formula & symmetry & functional & result \\
\hline
ordered Na$_{1.5}$Li$_{0.5}$ThSe$_{3}$ & C2/m, no. 12 & DFT-HSE06 & theoretical minimum direct energy gap 3.11 eV; theoretical E$_{g}$^SOC 3.05 eV; theoretical E$_{g}$^dir (with SOC) 3.07 eV \\
BaZnP$_{2}$O$_{7}$ & P$\bar{1}$, no. 2 & DFT-HSE06 & theoretical minimum direct energy gap 6.51 eV; theoretical E$_{g}$^SOC 6.51 eV \\
NaBaPO$_{4}$ & P3m1, no. 156 & DFT-HSE06 & theoretical minimum direct energy gap 6.49 eV; theoretical E$_{g}$^SOC 6.50 eV \\
MgCrV(PO$_{4}$)$_{2}$F$_{2}$ & P1, no. 1 & DFT-HSE06 & theoretical minimum direct energy gap 3.28 eV \\
Be2Cm2GeO7 & P-421m & DFT-HSE06 & theoretical minimum direct energy gap 5.45 eV; theoretical E$_{g}$^SOC 4.72 eV \\
Ba$_{3}$Cu$_{2}$PuO$_{9}$ & C2/m, no. 12 & DFT-HSE06 & theoretical minimum direct energy gap 1.91 eV \\
Cs3PdH7 & P4/mbm & DFT-HSE06 & theoretical minimum direct energy gap 3.15 eV; theoretical E$_{g}$^SOC 2.99 eV \\
Ba$_{2}$PbYbO$_{6}$ & P$\bar{1}$, no. 2 & DFT-r2SCAN & theoretical minimum direct energy gap 0.37 eV; theoretical E$_{g}$^SOC 0.19 eV \\